First-principles data

formula & case & theory & remark & shortest bond length Mo-Mo [Å] & longest bond length Mo-Mo [Å] & bond length Mo-Zn (to the adsorbate) [Å] \\
\hline
bare Mo(110) & surface Mo atom (bonded to 10 Mo, and to Zn of the adsorbate; level with the adsorbate-free surface's top heavy atom; one of 3 alike) beside reacted ZnMe2 (split into CH3Zn (on Mo) and CH3 (on Mo)), coverage 0.89 per nm² & r2SCAN+rVV10 & other products may be lower & 2.65 & 3.17 & 2.73 \\